r2SCAN ΔSCF on r2SCAN+rVV10 geometries run on α-cristobalite SiO2(101) with 2.4 OSiMe3 and 2.4 OH per nm², In atom (bonded to 3 C, and to O of the surface) of intact adsorbed InMe3, coverage 0.61 per nm² (remark: its lab check passed, but had no case like this; one of several forms of this termination; its calibration, in a metal, may not carry over) finished: binding energy Eb of the indium 3d5/2 level with respect to the vacuum level of the surface without adsorbates (calibrated to one measured line) = 448.70 eV
PBEsol ΔSCF on r2SCAN+rVV10 geometries run on adsorbate-free In2O3(111) in the bixbyite structure, surface In atom (bonded to 4 O, and to Cl of the adsorbate; 0.9 Å below the adsorbate-free surface's top heavy atom; one of 2 alike) beside the adsorbed product of the step MoO2Cl2 → MoO2Cl* + Cl*, adsorbate coverage of 0.56 per nm² (remark: its lab check passed, but had no case like this; its calibration, in a metal, may not carry over; the product may have lower forms) finished: binding energy Eb of the indium 3d5/2 level with respect to the vacuum level of the surface without adsorbates (calibrated to one measured line) = 449.79 eV